Computed values

iPrOH adsorbed on α-cristobalite SiO2(101) with 4.9 Si-CH3 per nm², non-dissociative adsorption, θ = 0.61 nm⁻² / r2SCAN+rVV10 (remark: not checked against measurements) / ΔE_ads (negative means binding): -0.45 eV